{"formula": "non-crystalline InGaZnO4", "case": "Ga atom (neighbours O at 1.86, 1.92, 1.96 and 1.98 Å; nearest metal Zn at 2.71 Å; 1.91 Å from the defect) with the most spin in its sphere at an O vacancy (charge +1; the missing O was bonded to 1 In, 1 Ga and 2 Zn; nearest metals Zn at 1.6 Å, Ga at 1.9 Å, Zn at 2.3 Å, In at 3.0 Å and Ga at 3.2 Å)", "xc": "HSE06 on r²SCAN geometries", "remark": "a learned potential made the glass; the structure isn't a minimum in HSE06; this form is never the stable one in HSE06", "s contribution to the local spin moment in the PAW sphere [electrons]": 0.064, "p-orbital spin population in the atom's PAW sphere [electrons]": 0.084, "d-orbital spin population in the atom's PAW sphere [electrons]": 0.015}
{"formula": "NbP2", "sg": "C2/m", "xc": "RPBE//rev-vdW-DF2", "remark": "not checked against measurements", "ΔG_f(200 °C) in the harmonic approximation, relative to solid Nb and black P [eV/atom]": -0.670, "ΔG_f(300 °C) in the harmonic approximation, relative to solid Nb and black P [eV/atom]": -0.664, "ΔG_f(400 °C) in the harmonic approximation, relative to solid Nb and black P [eV/atom]": -0.657}